First-principles data

* bct tin [#139], initial space group I4/mmm: GFN1-xTB (tight binding) (remark: doubtful: it relaxed to a cell whose proportions differ from the given one's by over 8%) energy relative to the β-tin structure -495.4 meV/atom